Calculated properties

- ErAgTe2 (100) [P-42_1m, No. 113], 3.5-Å-thick slab: PBEsol electron spin polarization in an energy window around E_F -67.59 %, maximum local spin moment 2.464 μ_B
- FeCoAs4 [P2/m, No. 10], neutral arsenic vacancy (next to 1 As, 2 Co and 1 Fe), calculated in a cell of 24 atoms: r²SCAN electron spin polarization in an energy window around E_F 6.14 %, total magnetization of the cell 3.009 μ_B, maximum local spin moment 2.084 μ_B